DFT results

Task: estimate the r²SCAN+rVV10 result for Pt2SSeTe2 (space group P3m1) (remark: doubtful: it includes the strain energy of another functional's geometry).
Answer: mixing enthalpy with respect to P3m1 Pt2SSe3 and P3m1 Pt2STe3 -2.562 meV atom⁻¹